Simulation summary

Crystal; Space group; System; Theory; Remark; ²⁹Si Fermi contact term [MHz]; Anisotropic HF interaction constant b for ²⁹Si (defined by A∥ = a + 2b) [MHz]
4H-SiC; -; complex of the H interstitial and substitutional B on the Si site, 4H polytype, charge -1, spin 1/2, on the hexagonal site of Si, about C3v symmetry, nucleus: Si with 4 C at 1.88 to 1.89 Å, 4.77 Å from the atom with the most spin, mean of 3 alike; HSE06; the isotropic part lacks core polarization; -9.88; 0.10
Si₂N₂O; Cmc2₁; complex of a N vacancy and substitutional F on the O site, charge -1, spin 1/2, about C1 symmetry, nucleus: Si with 1 O at 1.66 Å, 2 N at 1.78 to 1.81 Å and 1 Si at 2.52 Å, 3.01 Å from the atom with the most spin; PBEsol on HSE06 geometries; the isotropic part lacks core polarization; -9.60; -9.33
Si; -; Zr interstitial, charge +1, spin 3/2, about Td symmetry, nucleus: Si with 4 Si at 2.32 to 2.47 Å and 1 Zr at 2.53 Å, 2.53 Å from the atom with the most spin, mean of 4 alike; DD-PBE0 on HSE06 geometries; the isotropic part lacks core polarization; -6.16; -0.55
alpha-quartz SiO2; P3221; Al on Si's site next to interstitial F, charge -1, spin 1/2, about C1 symmetry, nucleus: Si with 4 O at 1.59 to 1.62 Å, 3.14 Å from the atom with the most spin; PBEsol on HSE06 geometries; the isotropic part lacks core polarization; 0.70; -0.55
beta-Si₃N₄; P6₃/m; complex of a N vacancy and substitutional P on the Si site, charge -1, spin 1/2, on the N site with 3 Si at a mean 1.74 Å, about C1 symmetry, nucleus: Si with 3 N at 1.80 to 1.81 Å, 2.69 Å from the atom with the most spin; r2SCAN on HSE06 geometries; "this charge is never the stable one; the isotropic part lacks core polarization"; -424; -20.9
monoclinic HfO2; P21/c; Si on Hf's site next to interstitial O, charge +1, spin 1/2, about C1 symmetry, nucleus: Si with 6 O at 1.72 to 1.88 Å, part of the defect, 1.83 Å from the atom with the most spin; r2SCAN on HSE06 geometries; the isotropic part lacks core polarization; 19.2; -0.28
zinc-blende Si₀.₅Ge₀.₅; F-43m; Si vacancy, an ordered alloy, charge +1, spin 1/2, about C3v symmetry, nucleus: Si with 4 Ge at 2.40 to 2.41 Å, 6.11 Å from the atom with the most spin, mean of 3 alike; DD-PBE0 on HSE06 geometries; "sensitive to the k-mesh; the isotropic part lacks core polarization"; -10.8; -2.24